Computed values

* raspite (lead(II) tungstate), absolute temperature 300 K: r2SCAN lattice thermal conductivity 1.3 W m-1 K-1, isotopically pure lattice thermal conductivity 1.3 W m-1 K-1, lattice thermal conductivity at a grain size of 100 nm 1.1 W m-1 K-1, phonon thermal diffusivity D_ph 0.60 mm²/s, volumetric heat capacity at constant volume 2.12 MJ/(m³ K), specific-heat-weighted anharmonic phonon linewidth in percent of frequency 3.5
* BaAlSi5O2N7 in P1: r2SCAN theoretical direct gap E_g^dir 4.90 eV
* trigonal Se2Te in P-3m1, No. 164, holes in the valence band: HSE06 + SOC Seebeck coefficient α for a doping density of 1e+18/cm³ at 600 K 23 μV K⁻¹, Seebeck coefficient α for a doping density of 1e+19/cm³ at 600 K 311 μV K⁻¹, Seebeck coefficient α for a doping density of 1e+20/cm³ at 600 K 274 μV K⁻¹, Seebeck coefficient α for a doping density of 1e+21/cm³ at 600 K 127 μV K⁻¹
* rhombohedral As4CdIn4Se in R3m, No. 160: r2SCAN+rVV10 energy above the ground-state hull 8 meV per atom, cohesive energy 3.11 eV/atom, density 5.60 g/cm3